PET-OMAD-S (machine-learned potential) gives AgAlSiS₄ (I4̄) an elastic constant C44 of 26.52 GPa, a Poisson's ratio (Hill average) of 0.341, a longitudinal speed of sound in a polycrystal of 4.510 km/s, a transverse speed of sound in a polycrystal of 2.216 km/s and an elastic Debye temperature of 267.2 K.
DFT (PBEsol) gives ζ-V₄C₃ a density of states within about 0.2 eV of the Fermi level of 0.460 states/eV per atom, a shear modulus (Hill average) of 163.3 GPa, a Young's modulus (Hill average) of 409.2 GPa, an elastic constant C11 of 556.3 GPa, an elastic constant C12 of 139.4 GPa and an elastic constant C13 of 145.6 GPa.
DFT (PBEsol) gives NpAlGa (P6₃/mmc) a density of 10.34 g/cm³ and a mean distance to the nearest neighbour of 2.742 Å.
PET-MAD-S 1.6 (machine-learned potential) gives Mg5BeS3Se3 (P3m1) (remark: without LO-TO splitting) a highest zone-center phonon of 592 cm⁻¹.
HSE03 gives TiVInC (P6₃mc) a density of states within about 0.2 eV of the Fermi level of 0.391 states/eV per atom.
HSE06 hybrid DFT gives ScZn₃AlO₆ (R3m) a calculated smallest direct gap of 3.868 eV.
WC predicts that MnGa2Se4 (I-4) (-0.5% uniaxial strain along [001]) has a magnetic moment of 0.7 μB per atom.
r2SCAN meta-GGA predicts that LaTiAgN (Cmcm) has a volume of 18 Å³ per atom.
PET-OMat-S (machine-learned potential) predicts that CuInSnTeSe₃ (P1) (ε = +2.4% along [010], all other strain components zero) has an energy relative to the unstrained cell of 2.110 meV/atom and a uniaxial stress, positive in tension of 0.942 GPa.
r2SCAN meta-GGA predicts that CuAu-ordered silver indium selenide has an energy relative to the I-42d order of 11.78 meV/atom.
HLE17 gives CaTcF₆ (R3̄) (biaxially strained by -3% in the (0001) plane) (remark: doubtful: the average over energy may be far from the value at the Fermi level itself, and can even change the other way) a density of states within about 0.2 eV of the Fermi level of 2.002 states/eV per atom.
DFT (PBEsol) predicts that HfMnRhRu (P4̄2m) has a magnetic moment of 1.0 μB per atom.
r2SCAN+SOC predicts that W₃Pd₂ (I4/mmm) (biaxially strained by +1% in the (110) plane) has a density of states within about 0.2 eV of the Fermi level of 0.723 states/eV per atom.
HSE06 hybrid DFT gives Cd₂Hg₃ZnS₆ (Cm) (at 2 GPa) a calculated smallest direct gap of 1.326 eV.
HSE06+D3(BJ) gives C₄HClN₂S₂ (P2₁/c) (at 1 GPa) a calculated smallest direct gap of 2.326 eV.
PET-OMat-S (machine-learned potential) predicts that NaLiHfF₆ (P312) has a bulk modulus of 50 GPa.
DFT (PBEsol) gives Th₂FeSnN₂As₂ (P4̄m2) a density of states within about 0.2 eV of the Fermi level of 0.315 states/eV per atom, a spin polarisation near the Fermi level of -65.58 % and a largest spin moment on one atom of 2.327 μB.
DFT (PBEsol) gives KTlBr₂ (R3̄m) (at the lattice parameters of KTlI₂) a shear modulus (Hill average) of 5.01 GPa, a Young's modulus (Hill average) of 11.95 GPa, an elastic constant C11 of 13.10 GPa, an elastic constant C12 of 3.06 GPa and an elastic constant C13 of 3.09 GPa.
r2SCAN meta-GGA gives ordered MgSi₀.₅Ge₀.₅O₃ (C2/m) a volume of 9 Å³ per atom.
HSE06 hybrid DFT gives Ni₂Se₃ (R3̄) (remark: doubtful: it includes the strain energy of another functional's geometry) a formation energy of -0.3 eV per atom.
r2SCAN meta-GGA predicts that epsilon-indium(III) sulfide (under uniaxial strain of +1% in the [112̄0] direction) has a calculated smallest direct gap of 1.183 eV. As measured, unstrained In2S3 (β, I41/amd) has a smallest direct gap of 2.0 eV (300 K, optical).
evGW@r2SCAN gives C₈H₆F₃NO (P1̄) a calculated band gap of 6.9 eV.
r2SCAN meta-GGA predicts that Ga2AlSbSe3 (Cm) has a formation energy of -0.6 eV per atom.
PET-MAD-S 1.6+D3(BJ) (machine-learned potential) predicts that NaMg₂InSe₄ (Aem2) has a shear modulus (Hill average) of 12.06 GPa, a Young's modulus (Hill average) of 32.91 GPa, a highest zone-centre vibration of the computed cell of 312.6 cm⁻¹, an energy relative to the I-42m order of 17.33 meV/atom, a Poisson's ratio (Hill average) of 0.365 and a longitudinal speed of sound in a polycrystal of 3.879 km/s.